Calculated properties

Compound, Space group, Method, Result
Pd₃CaSi₂, "P6/mmm, #191", DFT-r2SCAN, 4d-projected electron count per Pd site in the occupied bands 9.3; occupied Pd 4d band centre relative to EF -3.95 eV; 3p-projected electron count per Si site in the occupied bands 3.0; occupied Si 3p band centre relative to EF -3.97 eV
Na₂(NH₃)₃BC₃N₃, "Cmc2₁, #36", r2SCAN+rVV10, energy above the ground-state hull 179 meV atom⁻¹; cohesive energy 4.19 eV atom⁻¹; crystallographic density Dx 1.33 g/cc
CuNbGe, "I4/mmm, #139", DFT-r2SCAN, "ε″ (interband, 3 eV) 17; ε″ (interband, 5 eV) 10"
ordered NbSe₁.₅S₀.₅, "P3m1, #156", r2SCAN+rVV10, ρλ along the worst axis 81.0 ×10⁻¹⁶ Ω m²; spin polarization of the current 30 %